Calculated properties

Compound & Space group & System & Theory & Remark & Result \\
\hline
α-quartz SiO$_{2}$ & P3$_{2}$21, no. 154 & vacancy–boron defect pair (V$_{O}$–B$_{Si}$), charge 0, spin 1/2, about C1 symmetry, nucleus: O with 2 Si at 1.61 to 1.62 Å, 1.62 Å from the atom with the most spin, the higher in isotropic coupling's size of 2 such & r2SCAN on HSE06 geometries & in a test radical the isotropic part was over 25% off the all-electron value & isotropic ¹⁷O hyperfine coupling a -95.4 MHz; axial ¹⁷O hyperfine coupling b (A∥ = a + 2b) -8.24 MHz \\
monoclinic HfO2 & P21/c & W on Hf's site, charge -2, spin 1, about C1 symmetry, nucleus: O with 3 Hf at 2.06 to 2.13 Å, 2.8 Å from the atom with the most spin & HSE06 & this charge is never the stable one & isotropic ¹⁷O hyperfine coupling a -12.4 MHz; axial ¹⁷O hyperfine coupling b (A∥ = a + 2b) -1.24 MHz; quadrupole coupling eQVzz/h of ¹⁷O 0.97 MHz; field-gradient asymmetry η 0.59; net spin on the atom (in its Voronoi cell) 0.034 electrons; net s spin on the atom (in its PAW sphere) 0.003 electrons \\
bixbyite In2O3 & Ia-3 & interstitial H next to interstitial O, charge 0, spin 1/2, about C1 symmetry, nucleus: O with 4 In at 2.16 to 2.22 Å, 2.52 Å from the atom with the most spin & HSE06 & this charge is never the stable one & isotropic ¹⁷O hyperfine coupling a -23.2 MHz; axial ¹⁷O hyperfine coupling b (A∥ = a + 2b) -16.4 MHz; quadrupole coupling eQVzz/h of ¹⁷O -1.10 MHz; field-gradient asymmetry η 0.67; net spin on the atom (in its Voronoi cell) 0.092 electrons; net s spin on the atom (in its PAW sphere) 0.004 electrons \\
α-Al$_{2}$O$_{3}$ & R$\bar{3}$c, no. 167 & nitrogen interstitial, charge +2, spin 1/2, about C1 symmetry, nucleus: O with 4 Al at 1.87 to 2.00 Å, 2.32 Å from the atom with the most spin & HSE06 & a lower, rearranged state exists & isotropic ¹⁷O hyperfine coupling a -13.4 MHz; axial ¹⁷O hyperfine coupling b (A∥ = a + 2b) -9.23 MHz; quadrupole coupling eQVzz/h of ¹⁷O 2.47 MHz; field-gradient asymmetry η 0.10; net spin on the atom (in its Voronoi cell) 0.049 electrons; net s spin on the atom (in its PAW sphere) 0.002 electrons \\
InGaZnO$_{4}$ & P2/m, no. 10 & vacancy–tungsten defect pair (V$_{In}$–W$_{In}$), Ga and Zn ordered in rows, charge +2, spin 1, on the In site with 6 O at a mean 2.19 Å and the In site with 6 O at a mean 2.19 Å, about C2 symmetry, nucleus: O with 2 Ga at 1.90 Å and 1 Zn at 1.99 Å, 2.85 Å from the atom with the most spin, mean of 2 alike & DD-PBE0 on HSE06 geometries & - & isotropic ¹⁷O hyperfine coupling a -1.88 MHz; axial ¹⁷O hyperfine coupling b (A∥ = a + 2b) -2.38 MHz; quadrupole coupling eQVzz/h of ¹⁷O 5.14 MHz; net spin on the atom (in its Voronoi cell) 0.023 electrons \\
ZnO & - & vacancy–copper defect pair (V$_{Zn}$–Cu$_{Zn}$), charge +1, spin 2, about C1 symmetry, nucleus: O with 3 Zn at 2.01 Å, 5.11 Å from the atom with the most spin & DD-PBE0 on HSE06 geometries & the ground state is unsure; sensitive to the k-mesh & isotropic ¹⁷O hyperfine coupling a -13.1 MHz; axial ¹⁷O hyperfine coupling b (A∥ = a + 2b) -31.1 MHz; quadrupole coupling eQVzz/h of ¹⁷O -13.0 MHz; net spin on the atom (in its Voronoi cell) 0.839 electrons \\
cubic Y$_{2}$O$_{3}$ & - & yttrium vacancy, charge +2, spin 3/2, on the Y site with 6 O at a mean 2.28 Å, about C2 symmetry, nucleus: O with 1 O at 1.32 Å and 2 Y at 2.57 to 2.62 Å, 3.67 Å from the atom with the most spin, mean of 2 alike & DD-PBE0 on HSE06 geometries & the state is in doubt; the ground state is unsure & isotropic ¹⁷O hyperfine coupling a -15.9 MHz; axial ¹⁷O hyperfine coupling b (A∥ = a + 2b) -28.2 MHz; net spin on the atom (in its Voronoi cell) 0.482 electrons \\
anatase TiO$_{2}$ & I4$_{1}$/amd, no. 141 & copper-for-titanium substitution, charge +2, spin 5/2, about Cs symmetry, nucleus: O with 2 Ti at 1.92 to 1.95 Å and 1 Cu at 1.98 Å, 1.98 Å from the atom with the most spin, mean of 2 alike & DD-PBE0 on HSE06 geometries & a lower, rearranged state exists & isotropic ¹⁷O hyperfine coupling a -13.8 MHz; axial ¹⁷O hyperfine coupling b (A∥ = a + 2b) -4.77 MHz; quadrupole coupling eQVzz/h of ¹⁷O -4.45 MHz; net spin on the atom (in its Voronoi cell) 0.176 electrons \\
zircon-type HfSiO$_{4}$ & - & silicon antisite on the hafnium site, charge +1, spin 1/2, about C1 symmetry, nucleus: O with 1 Si at 1.63 Å and 2 Hf at 2.13 to 2.24 Å, 2.65 Å from the atom with the most spin & r2SCAN on HSE06 geometries & a lower, rearranged state exists; in a test radical the isotropic part was over 25% off the all-electron value & isotropic ¹⁷O hyperfine coupling a -6.28 MHz; axial ¹⁷O hyperfine coupling b (A∥ = a + 2b) -7.64 MHz \\
ordered Hf$_{0.5}$Zr$_{0.5}$O$_{2}$ & Pc, no. 7 & aluminum-for-hafnium substitution, polar orthorhombic phase, Hf and Zr in alternate (001) planes, charge 0, spin 1/2, about C1 symmetry, nucleus: O with 2 Hf at 2.01 to 2.23 Å and 1 Zr at 2.17 Å, 2.67 Å from the atom with the most spin & DD-PBE0 on HSE06 geometries & a lower, rearranged state exists & isotropic ¹⁷O hyperfine coupling a -10.7 MHz; axial ¹⁷O hyperfine coupling b (A∥ = a + 2b) -10.4 MHz; quadrupole coupling eQVzz/h of ¹⁷O 1.72 MHz; net spin on the atom (in its Voronoi cell) 0.059 electrons \\
monoclinic ZrO$_{2}$ & P2$_{1}$/c, no. 14 & native oxygen interstitial, charge -1, spin 1/2, about C1 symmetry, nucleus: O with 1 O at 2.04 Å and 3 Zr at 2.10 to 2.21 Å, 2.04 Å from the atom with the most spin & PBEsol on HSE06 geometries & this charge is never the stable one & isotropic ¹⁷O hyperfine coupling a -35.2 MHz; axial ¹⁷O hyperfine coupling b (A∥ = a + 2b) -61.1 MHz; quadrupole coupling eQVzz/h of ¹⁷O -3.98 MHz; net spin on the atom (in its Voronoi cell) 0.381 electrons \\